- WReS2TeSe (Pm): PBE+D3(BJ) mean Se–neighbor distance (3 nearest neighbors) 2.532 angstrom, mean Te–neighbor distance (3 nearest neighbors) 2.739 angstrom
- SnGeSe3S (Pm): PBE+D3(BJ) mean Se–neighbor distance (3 nearest neighbors) 2.645 angstrom, mean S–neighbor distance (3 nearest neighbors) 2.526 angstrom
- monoclinic Mo$_3$S$_5$Se (Cm): PBE+D3(BJ) mean Se–neighbor distance (3 nearest neighbors) 2.527 angstrom, mean S–neighbor distance (3 nearest neighbors) 2.399 angstrom
- monoclinic I$_4$S$_3$Sb$_4$Se (Pm): PBE+D3(BJ) mean Se–neighbor distance (3 nearest neighbors) 2.736 angstrom, mean S–neighbor distance (3 nearest neighbors) 2.627 angstrom